Calculated properties

* tetragonal rutile SnO$_2$: DFT-r2SCAN highest zone-centre vibration of the computed cell 763.6 cm⁻¹
* LaPdMgGa2 [F222]: BEEF-vdW energy of formation -0.60 eV per atom
* ordered CdSe$_{0.8}$Te$_{0.2}$ [No. 160]: Stillinger-Weber (force field) (remark: without LO-TO splitting) top optical phonon 254 cm⁻¹
* intermetallic FeCo$_2$Pb [No. 225]: DFT (LDA) volume 13.1 Å³ per atom